Calculated properties

Crystal	Symmetry	Case	Theory	Remark	Result
amorphous indium-zinc oxide (1:1 In:Zn)	-	O atom (bonded to 1 In and 3 Zn; 3.16 Å from the defect) at interstitial H (charge -1; as H on metal; nearest metals In at 1.8 Å, Zn at 2.6 Å, In at 3.1 Å, Zn at 3.1 Å and Zn at 3.1 Å)	r2SCAN	such values missed their lab check; a learned potential made the glass; usually not the lowest form at this charge	¹⁷O NMR quadrupolar coupling parameter C_Q -2.68 MHz; electric-field-gradient (EFG) asymmetry η 0.21
reaction AlH(CH3)2* → AlH(CH3)* + CH3* on Al/Sc-terminated Al3Sc(111) precovered with 2.5 Me-amd per nm²	-	2.03 nm² cell, Me-amd: N,N'-dimethylacetamidinate	rev-vdW-DF2	this method missed its lab check on clean surfaces' barriers; the barrier may be too high, as the path starts above the reactants' lowest state; the surface itself rearranges; the layer rearranges into a higher form than its reference, and a lower one may exist	activation energy from the adsorbed reactant 0.81 eV; E_TS − E(separately adsorbed products) 0.68 eV; E_TS − E(gas-phase reactant) -0.82 eV
a free-standing (011) film of 6 cation layers cut from polar orthorhombic (Pca21) ZrO2	-	polar axis c, with 3 H2O taken up on each face and 1 × (H⁺ taken off on the positive face and H⁺ added on the negative face) per 38 Å² cell	one-shot HSE06 on r2SCAN+rVV10 orbitals and geometries	not checked against measurements	specific surface energy (mean of both faces, relative to the crystal and free H2O at 0 K) -0.07 J/m2; relative energy (references: bulk monoclinic P21/c and free H₂O, 0 K) 35.2 meV per cation
sublimation 1/3 Ag3(C5ClF6N2)3(s) → AgC5ClF6N2(g) (C5ClF6N2 has SMILES FC(F)(F)c1n[n-]c(C(F)(F)F)c1Cl)	-	molecular crystal, space group Pbca, 8 formula units per primitive cell, an ordered model of a disordered crystal	rev-vdW-DF2	this method missed its lab check on differences between like compounds; this functional's sublimation energies depend on the pseudopotentials	static sublimation energy without vibrational contributions 250.9 kJ/mol; estimated sublimation enthalpy ΔH_sub at 298 K (static ΔE_sub − 2RT) 246.0 kJ/mol
solid Pd(C8H8F6NO2)2 (C8H8F6NO2 has SMILES COCCN=C(C=C([O-])C(F)(F)F)C(F)(F)F)	-	molecular crystal, space group P-1, 2 formula units per primitive cell, an ordered model of a disordered crystal	rev-vdW-DF2	this method missed its lab check on differences between like compounds	ZPE(gas) − ZPE(crystal) -3.6 kJ/mol
fourth transition state in the aqueous cleavage of the Si-O bond of Si(OH)2F-OH by acid hydrolysis with H3O⁺	-	3 further explicit waters, etchant at 1 mol/L, associative path; at this point: Si-O breaks	B3LYP-D4/C-PCM	-	Si–O distance to the leaving group 2.322 Å; magnitude of the unstable-mode frequency 129 1/cm
the aqueous cleavage of the Si-H bond of SiH-H on an edge of a ten-atom cage cut from silicon and capped with H, as on a (100) face (a cluster model of silicon) by NH2O⁻	-	3 further explicit waters, etchant at 1 mol/L, associative path	LC-ωPBE-D3(BJ)/SMD//B3LYP-D4	this method missed its lab check	Gibbs free energy of the reactant complex relative to the separated reactants at 25 °C 23.5 kJ/mol; ΔG of the adduct intermediate with respect to the separate reactants at 25 °C 13.5 kJ/mol; relative Gibbs energy of TS2 (Si-H cleavage and H transfer, 25 °C, separated reactants = 0) 67.7 kJ/mol; relative Gibbs energy of the post-reaction complex (25 °C, separated reactants as zero) -41.8 kJ/mol
Ta	Im-3m	interstitial Ta at the 1/2⟨111⟩ 71° mixed dislocation, Burgers vector 1/2⟨111⟩, line along ⟨111⟩, glide plane (110), one defect per 8.5 Å of line	RPBE on PBEsol geometries	the same calculation in r2SCAN missed its lab check; may not be converged with the cell's size	binding energy to the dislocation (positive = attractive) 3.85 eV